formula, space group, system, theory, remark, result
amorphous Ga-Zn oxide (Ga:Zn = 1:5), -, "O atom (bonded to 1 Ga and 2 Zn; 3.40 Å from the defect) at interstitial H (charge -1; as a hydroxyl; nearest metals Zn at 2.2 Å, Zn at 2.3 Å, Zn at 2.3 Å, Zn at 2.4 Å and Zn at 2.5 Å)", HSE06 on r²SCAN geometries, "such values missed their lab check; a learned potential made the glass; it may ionize in a larger cell; metals trap two of the electrons, and in HSE06 such forms are almost never as stable as charge +1", NQCC C_Q for ¹⁷O 4.33 MHz
2H-AlN, -, "Y_Al-Zn_Al, charge 0, spin 1/2, about Cs symmetry, nucleus: Al with 4 N at 1.85 to 1.91 Å, 3.38 Å from the atom with the most spin, mean of 2 alike", PBEsol on HSE06 geometries, "the sign means little, as η is near 1", ²⁷Al quadrupolar coupling constant 3.07 MHz
one H atom on defective freestanding ML h-BN (single V_N), -, "relaxed defect not equivalent on both faces, the upper face chosen by convention", transition-state theory on r²SCAN+rVV10, "not checked against measurements; only between two bound sites, not for getting free; leaving the opening costs more; rough, by a factor of ten or more; no tunnelling", "log10 of the rate of crossing the barrier through the sheet in s⁻¹, from where it lands from above, 25 °C -19.8; log10 of the prefactor for crossing the barrier through the sheet in s⁻¹ (from where it lands from above, 25 °C) 12.7; log10 of the rate of crossing the barrier through the sheet in s⁻¹, from where it lands from above, 400 °C -1.4; log10 of the prefactor for crossing the barrier through the sheet in s⁻¹ (from where it lands from above, 400 °C) 13.0"
Zr segregated to the coincidence interface between Cu(111) and Ru(0001), -, "one solute atom per 0.72 nm², with Ru strained -2.7% and -2.7% to fit a 13:12 surface-cell match at 16.1° rotation", r2SCAN, "not checked against measurements; an idealized interface, with no sites tried inside the Ru; the conductor would break within itself first", "FS segregation energy on the Ru side of the fracture (reference: substitutional solute in bulk Cu, negative = bound) -1.27 eV"
sapphire (Al2O3), -, "Ge_Al-V_O, total spin moment of 0 μB in the +1 charge state and 1 μB in the 0 charge state", HSE06 + one-dimensional multiphonon theory, "other routes probably dominate; depends on where the coupling is taken; such values missed their lab check badly, and real capture can be far faster", "σn (direct multiphonon, 300 K, q = +1) 9.2e-16 cm²; σn (direct multiphonon, 150 K, q = +1) 1.3e-15 cm²; σn (direct multiphonon, 450 K, q = +1) 1e-15 cm²; direct multiphonon electron capture coefficient at 300 K for the defect in charge state +1 1.7e-08 cm³/s; Eσ for electron capture near 300 K, initial charge state q = +1 0.00 eV"
beta-SiC, -, "Co_i defect, charge state +1, 2 unpaired electrons, free-carrier scattering neglected, defect concentration 1 × 10²⁰ cm⁻³", HSE06 (partly with r²SCAN force constants) + T-matrix and Boltzmann transport, "the same calculation in r2SCAN missed its lab check on dopants that give free carriers; the defect's scattering is probably a little low; leaves out scattering by the defect's spin or reorientation; may not be converged in the phonon mesh; from a small supercell, whose images affect the defect strongly", lattice thermal conductivity κL at 200 K 296 W m⁻¹ K⁻¹; lattice thermal conductivity κL at 400 K 172 W m⁻¹ K⁻¹; lattice thermal conductivity κL at 600 K 125 W m⁻¹ K⁻¹
ruthenium acetylacetonate Ru(acac)3 on ruthenium (10-15) precovered with boron at 10.6 atoms/nm², -, "1.69 nm² cell, acac: acetylacetonate", r²SCAN+rVV10//rev-vdW-DF2, the same calculation in rev-vdW-DF2 missed its lab check on clean surfaces; the surface itself rearranges; the program warned about an electronic state; the search may have missed a lower arrangement of the layer, Ead (negative = bound) -3.64 eV
"bare, unpassivated (-111) surface of the monoclinic polymorph of ZrO2", -, "C atom (bonded to 3 H and C; one of 2 alike) of intact adsorbed AlMe2(OiPr), 0.75 nm⁻² coverage", PBEsol ΔSCF on r²SCAN+rVV10 geometries, not checked against measurements, ΔEB(C 1s) vs. C bonded to 3 H and C in AlMe2(OiPr)(g) -0.58 eV
bare monoclinic HfO2(-111), -, "etch step *HfF + HF(g) → *HfF-F + H (on 1 O), where F is shared with Hf (HF splitting its H-F bond; once the site has reacted with 1 HF), 1.31 nm² cell", r²SCAN+rVV10, the saddle covers only a later part of the step, ZPVE correction to the energy barrier measured from the first point of the pathway 0.00 eV; zero-point contribution to the energy of the transition state above the separated reactants 0.11 eV
adsorbate-free W(100), -, "one impact of a neutral 15 eV He atom, impacting along the normal, in-plane distances 1.86 Å and 1.91 Å from two uppermost W atoms, at 0 K, when the force on the projectile peaks", r²SCAN molecular dynamics, "one trajectory, not a mean", "force felt by the impacting particle 40.7 eV/Å; instantaneous distance of the projectile from the nearest tungsten atom 1.17 Å; depth of the projectile relative to the highest host atom (positive below, negative above) 1.39 Å; projectile kinetic energy Ek 0.89 eV"
the reaction NiCl2* + H* → NiCl* + HCl* on Ni/Si-terminated NiSi(111) precovered with 2.6 H per nm², -, 1.16 nm² cell, RPBE//rev-vdW-DF2, "this method puts whole depositions too far uphill; the layer rearranges into a higher form than its reference, and a lower one may exist; it may split as it lands", "reaction energy E_rxn, non-interacting separate adsorbates 0.66 eV"
the reaction SiH2Cl2* → SiHCl2* + H* on Si-terminated NbSi2(10-12) precovered with 3.9 N(CH3)2 per nm², -, 1.53 nm² cell, RPBE//rev-vdW-DF2, "not checked against measurements; an adsorbed state may be short-lived; it may split as it lands; the surface itself rearranges; the layer rearranges into a higher form than its reference, and a lower one may exist", "reaction energy E_rxn, non-interacting separate adsorbates 0.93 eV"
the reaction Rh(C2H4)2(acac)* + H* → Rh(C2H4)2* + Hacac* on Rh(100), -, "Hacac: acetylacetone (enol), acac: acetylacetonate", optB88-vdW//rev-vdW-DF2, this method puts whole depositions too far uphill, "reaction energy E_rxn, non-interacting separate adsorbates -0.71 eV"
substitutional N on an O site with added H near the amorphous SiO2/amorphous InGaZnO4 interface, -, 1.3 Å into the a-SiO2 from interface 1, r2SCAN, one site in one model; not checked against measurements, "H binding energy relative to interstitial H 4.1 Å into a-SiO2, positive if bound, EF at the VBM of a-InGaZnO4 1.19 eV; Eb (positive if bound) vs. interstitial H 4.1 Å into amorphous SiO2, EF at mid-gap of amorphous InGaZnO4 1.94 eV; EB, positive when bound, relative to interstitial H 4.1 Å deep in amorphous SiO2, EF = E_CBM of amorphous InGaZnO4 2.28 eV"
bare Pt(111) slab, -, "C atom (bonded to 3 F and C; C-F 1.33 to 1.35 Å, C-C 1.53 Å) of intact adsorbed hexafluoroacetylacetone (enol), 0.94 nm⁻² coverage", PBEsol ΔSCF on r²SCAN+rVV10 geometries, "its lab check passed, but had no case like this", "C 1s binding energy (referenced to the Fermi level, calibrated to one measured line) 290.71 eV"
inverse spinel Zn2SnO4, "P4_122, no. 91", Au_i defect, r2SCAN, the guest may have taken a host atom's site, "Q_Bader(Au), q = +5 1.66 e; Q_Bader(Au), q = +4 1.40 e"
otherwise H-passivated Ge(111) surface, -, "reaction I* + H* → HI(g) (recombinative desorption) at two neighbouring top atoms (Ge-I and Sn-H), 1.25 nm² simulation cell", r²SCAN+rVV10, this method missed its lab check on barriers; no saddle was found, barrier height 2.30 eV
Mg_n cluster (n = 3) on a clean wurtzite ZnO(10-10) slab, -, most stable isomer lying flat on the surface, r²SCAN+rVV10, -, "shortest Mg-Mg bond length in the cluster 3.22 Å; minimum distance to surface O atoms 1.97 Å; sum of the Bader charges of the cluster atoms 4.30 e; net Hirshfeld spin moment of the cluster 0.0 Bohr magnetons; E_adh (vs. isolated cluster at its as-adsorbed geometry, positive if bound) 5.47 eV"
hydroxylated (101) face of α-cristobalite SiO2 with 4.9 OH nm⁻² present as single silanols, -, "band of the C-H stretch of CH bonded to two C and Ru (5 modes per cell) at the reacting site before the step O-Ru(C5H5)* + HCOOH → O-Ru(O2CH)* + CpH (earlier: RuCp2 binds at O-H and loses Cp as CpH), slab model with a cell area of 1.6 nm²", PBEsol, not checked against measurements, out-of-plane IR intensity per cell 4.4 km/mol
the gas-phase protolysis MoClF5 + HCl → MoCl2F4 + HF, -, -, ωB97X-D3(BJ), -, "length of the newly formed Mo–Cl bond in the first product 2.24 Å; Mo-Cl Mayer BO (bond formed, product 1) 1.21; Hirshfeld charge of Mo in the first product 0.99 e; new H–F bond length in the second product 0.93 Å; H-F Mayer BO (bond formed, product 2) 0.97"
gaseous Zr(iPr)(OMe)3, -, name: isopropyltrimethoxozirconium, binary-encounter-Bethe (BEB) theory on G0W0 levels//ωB97X-D3(BJ), not checked against measurements, ⟨σ_ion v⟩ for Maxwellian electrons at kT_e = 2 eV 8.8e-16 m³/s; ⟨σ_ion v⟩ for Maxwellian electrons at kT_e = 3 eV 6.5e-15 m³/s; ⟨σ_ion v⟩ for Maxwellian electrons at kT_e = 5 eV 4e-14 m³/s; ⟨σ_ion v⟩ for Maxwellian electrons at kT_e = 10 eV 2e-13 m³/s
reaction H2* → 2 H* on Al-terminated γ-TiAl(110) precovered with 8.8 H per nm², -, periodic surface cell of 1.37 square nanometres, harmonic transition-state theory on r²SCAN+rVV10//rev-vdW-DF2, the same calculation in rev-vdW-DF2 missed its lab check on clean surfaces' barriers; the slab's lower magnetic state isn't used, "200 °C forward rate constant, log10(k/s⁻¹) 2.9; 300 °C forward rate constant, log10(k/s⁻¹) 4.1; 400 °C forward rate constant, log10(k/s⁻¹) 4.9; log10 of the backward rate constant in site⁻¹ s⁻¹ at 300 °C and unit coverages 3.9; log10 of the reactive sticking coefficient at 300 °C, neglecting site blocking by the layer -8.5"
Co substituting for Al at the Σ9 (221)[1-10] symmetric tilt grain boundary in CsCl-type NiAl, -, 4.06 solute atoms per nm², PBEsol + Landauer transport, the same calculation in r2SCAN missed its lab check on pure metals' clean boundaries; a lower structure may exist; the functionals differ widely on the added resistance; what a magnetic solute adds depends strongly on the functional; may not be converged, spin-up specific resistance 2.26 fΩ m²; spin-down channel area-specific resistance 2.27 fΩ m²
adsorbate-free (111) surface of CoSi2 with Si/Co/Si as its top three atomic layers, -, "C atom (bonded to H and 2 C; one of 4 alike) of intact adsorbed ZrCp(NMe2)3, 0.91 nm⁻² coverage", r²SCAN+rVV10, "partly dissociated, with a bond stretched by over 18%", carbon–hydrogen bond length 1.08 Å; shortest C–C bond 1.38 Å; upper end of the C–C bond-length range 1.43 Å; vertical position with respect to the top non-H surface atom prior to adsorption 5.6 Å